First-principles data

bismuth interfacial diffusion at the coincidence-lattice interface of Rh(111) against Al-terminated Al2O3(0001) in its α phase, matched at 3:1 surface cells, rotated by 30°, Al2O3 strained by -2.2% and -2.2% | DFT (PBEsol) (remark: the same calculation in r2SCAN missed its lab check; an idealized interface; the cell's two interfaces act on each other across the thin layer) | energy of substitutional Bi above the most favourable Bi configuration there: 0.00 eV | relative energy of the substitutional Bi–vacancy pair on Rh sites, referenced to the most stable Bi state there: 0.29 eV